Computed values

| formula | space group | system | theory | remark | result |
|---|---|---|---|---|---|
| wurtzite BeS | - | (11-20) plane strained biaxially by +1.5% | SevenNet-l3i5+D3(BJ) (machine-learned potential) | - | strain energy 3.729 meV per atom; average of the two in-plane principal stresses (tension taken as positive) 2.795 GPa |
| tetragonal MoNa2OF5 | I4mm | - | BEEF-vdW | - | mh* (harmonic average over directions) 6.357 m_0; highest spin moment of any atom 0.882 μ_B |
| tetragonal SnPd2SrP | I4mm | - | AM05 | - | density of electronic states g(E) within roughly 0.2 eV on either side of the Fermi level 0.446 states/eV per atom |
| cubic AlYLaCd | F-43m | - | rev-vdW-DF2 | - | computed bandgap 0.00 eV |
| tetragonal Ga2Te5 | I4/m | under uniaxial strain of -1.2% in the [001] direction | DFT (PBEsol) | - | frequency of the lowest Γ-point optical mode (negative values denote imaginary frequencies) 61.43 cm⁻¹ |
| monoclinic CaLi2I4 | C2/m | - | LC-ωPBE | - | elastic-constant Debye temperature TD 130.7 K |
| cubic Na2CsAs | Fm-3m | - | WC | - | CBM effective mass 0.07 m_0 |
| Ta2CrRu | Fm-3m | - | GAM | - | E_form -0.24 eV/atom |
| tetragonal ZrVCN | I41md | - | optB88-vdW | doubtful: it includes the strain energy of another functional's geometry | E_form -1.06 eV/atom |
| tetragonal BiAlSr2O6 | I4/m | - | TASK | doubtful | mh* (harmonic average over directions) 1.272 m_0 |
| tetragonal CoHfSrAs2 | I-4m2 | - | HISS | - | total magnetic moment per atom 0.29 Bohr magnetons per atom |
| rhombohedral Ga4In3P7 | R3m | - | DFT (PBEsol) | - | mh* (harmonic average over directions) 0.177 m_0; G_Hill 41.31 GPa; Hill-averaged Young's modulus 104.7 GPa; c11 134.6 GPa; c12 45.66 GPa |
| tetragonal ZnAg2SiTe4 | I-4 | - | r2SCAN+rVV10 | - | cell volume per atom 29.3 Å³/atom |
| triclinic C2BrNO | P-1 | at p = 1.5 GPa | r2SCAN+D3(BJ) | - | computed bandgap 2.88 eV |
| trigonal NbTaSrBa3S9 | P3m1 | - | SCAN | - | mh* (harmonic average over directions) 0.798 m_0 |
| trigonal SnHf2Se6 | P-3m1 | - | HSE06+D3(BJ) | - | computed direct band gap 1.707 eV |